First-principles data

Compound	Symmetry	Case	Method	Remark	Result
vanadium aluminum carbide	No. 194	vacancy-assisted Co migration, substitutional on the Al site, paired with V_Al	RPBE on r2SCAN geometries	not checked against measurements; activation energies built on it missed their lab check	migration barrier within the (001) plane 0.83 eV; maximum saddle-point energy of the dopant-moving jumps, with the lowest dopant–vacancy pair as zero 0.83 eV
Al₂Lu	No. 227	interstitial Lu (Luᵢ)	RPBE	the same calculation in r2SCAN missed its lab check on diffusion in compounds; its lowest form is Lu on Al's site plus Al interstitial; a lower path may exist	activation barrier for hopping 1.62 eV; Ea of diffusion including the defect formation energy, stoichiometric compound at 300 °C 6.10 eV; migration energy referenced to the lowest-energy metastable state on the migration path 0.06 eV
MoC	P-6m2	Co migration by the interstitial mechanism	HSE06 on r2SCAN geometries	not checked against measurements; a hybrid on so coarse a k-mesh is unreliable in a metal	migration barrier within the (001) plane 1.76 eV
Ti₂AlN	No. 194	vacancy-assisted Co migration, substitutional on the Al site, paired with V_Al	PBEsol on r2SCAN geometries	not checked against measurements; activation energies built on it missed their lab check	migration barrier within the (001) plane 0.83 eV; maximum saddle-point energy of the dopant-moving jumps, with the lowest dopant–vacancy pair as zero 0.65 eV
Al vacancy on the Al/Au-terminated (101̄) surface of P21/m AuAl	-	ideal bulk cut, most stable termination, unit cell with β = 92°	r2SCAN	this method missed its lab check on pure metals' adatoms; a lower path may exist; a lower form of the defect may exist; may depend on the cell's size; this ideal face wouldn't be stable in equilibrium	diffusion barrier Em along [010] 0.36 eV; Q∥ (E_f + Em) for diffusion parallel to [010], stoichiometric crystal at 300 °C 1.13 eV; migration barrier perpendicular to [010] 1.06 eV; Ea of diffusion ⊥ [010], formation energy included, stoichiometric crystal at 300 °C 1.84 eV
MgO	Fm-3m	Ni migration by the vacancy mechanism, path: the lowest for long-range travel, on Mg's site, paired with a vacancy of Mg, charge -2	HSE06	not checked against measurements	activation barrier for hopping 2.02 eV
the Si adatom on Si-terminated C40 TaSi2(10-10)	-	top atoms shifted to the lowest form found in the cut's own cell	PBEsol	the same calculation in r2SCAN missed its lab check on pure metals' adatoms; its lowest form is Si vacancy plus 2 × Si adatom; a lower path may exist; this form of the face wouldn't be stable in equilibrium	diffusion barrier Em along [010] 1.18 eV; diffusion barrier along [010] measured from the lowest-energy metastable state on the pathway 0.85 eV; migration barrier perpendicular to [010] 1.23 eV; Em across [010] (from the lowest metastable state on the path) 0.90 eV
nickel monosilicide	No. 62	W interstitial migration, cell setting with b < a < c	PBEsol on r2SCAN geometries	not checked against measurements	diffusion barrier along [010] 2.98 eV; migration barrier within the (001) plane 3.13 eV; upper limit on the migration energy for diffusion in all three dimensions 3.34 eV; formation energy of the highest transition state for W migration, referenced to bulk W 5.70 eV; energy cost of the true interstitial over the most stable form, where it replaces a host atom on its site 2.25 eV; migration barrier for purely interstitial diffusion, without occupying a host lattice site 1.18 eV
Rh self-adatom on fcc Rh(311)	-	non-reconstructed surface	RPBE	the same calculation in r2SCAN missed its lab check	diffusion barrier Em along [01̄1] 0.59 eV; E_act for diffusion along [01̄1] (formation energy + hopping barrier) 1.01 eV; migration barrier perpendicular to [01̄1] 1.31 eV; Ea (E_f + Em) for diffusion across [01̄1] 1.73 eV
calcium monosilicide	No. 63	interstitial Ca (Caᵢ)	PBEsol	the same calculation in r2SCAN missed its lab check on diffusion in compounds	migration barrier along the a axis 0.80 eV; total activation enthalpy of diffusion along [100], ΔHf + ΔHm, at stoichiometry and 300 °C 4.29 eV; migration barrier along c 1.16 eV; activation enthalpy for diffusion parallel to c, ΔHf + ΔHm, at stoichiometry and 300 °C 4.65 eV
Ta2N	P-31m	Li migration by the vacancy mechanism, on Ta's site, paired with a vacancy of Ta	PBEsol on r2SCAN geometries	not checked against measurements; activation energies built on it missed their lab check	migration barrier within the (001) plane 3.56 eV; upper limit on the migration energy for diffusion in all three dimensions 3.97 eV; maximum saddle-point energy of the dopant-moving jumps, with the lowest dopant–vacancy pair as zero 1.43 eV
the Ti vacancy on Si-terminated C49 TiSi2(021)	-	ideal cut	RPBE	the same calculation in r2SCAN missed its lab check on pure metals' adatoms; its lowest form is Si vacancy plus Ti vacancy plus Si adatom; a lower path may exist; another, rearranged cut of this plane is lower; this ideal face wouldn't be stable in equilibrium	diffusion barrier Em along [100] 2.38 eV; Q∥ (E_f + Em) for diffusion parallel to [100], stoichiometric crystal at 300 °C 2.98 eV; diffusion barrier along [100] measured from the lowest-energy metastable state on the pathway 1.81 eV; transition-state energy relative to the unreconstructed defect for migration along [100] 1.84 eV; migration barrier perpendicular to [100] 2.86 eV; Ea of diffusion ⊥ [100], formation energy included, stoichiometric crystal at 300 °C 3.46 eV
titanium nitride	No. 225	vacancy-assisted Ru migration, substitutional on the Ti site, paired with V_Ti	PBEsol on r2SCAN geometries	not checked against measurements; activation energies built on it missed their lab check	barrier to long-range 3D migration 3.72 eV; maximum saddle-point energy of the dopant-moving jumps, with the lowest dopant–vacancy pair as zero 3.24 eV
diffusion of the Sc self-interstitial along the coincidence interface of Al3Sc(111) with Ta-terminated WC-type TaN(0001)	-	domain-matched at 1:4 surface unit cells, 0° twist, TaN carrying strains of -1.6% and -1.6%	PBEsol	the same calculation in r2SCAN missed its lab check; an idealized interface; the defect's lowest form includes an antisite, and might come apart; a path might leave an antisite behind; may depend on the cell's width	diffusion barrier along [101̄] 1.14 eV; diffusion barrier along [1̄21̄] 1.14 eV; lowest-direction migration energy relative to bulk 0.32 eV; migration barrier in the easiest direction minus the bulk's, plus the segregation energy -0.22 eV
dimolybdenum nitride	No. 141	Ta interstitial migration	r2SCAN	not checked against measurements; the host's order may not be its lowest; the perfect host can distort, which makes this less sure; the whole cell distorts, so it may depend on the cell's size; a lower, rearranged form of the interstitial may be missing; a lower path may be missing	diffusion barrier along [100] 1.63 eV; upper limit on the migration energy for diffusion in all three dimensions 2.20 eV; formation energy of the highest transition state for Ta migration, referenced to bulk Ta 7.09 eV; migration barrier for purely interstitial diffusion, without occupying a host lattice site 1.35 eV
cobalt disilicide	No. 225	vacancy-assisted Sn migration, substitutional on the Si site, paired with V_Si	r2SCAN	not checked against measurements; a structure wasn't relaxed in its final electronic state; activation energies built on it missed their lab check	barrier to long-range 3D migration 1.52 eV; maximum saddle-point energy of the dopant-moving jumps, with the lowest dopant–vacancy pair as zero 1.52 eV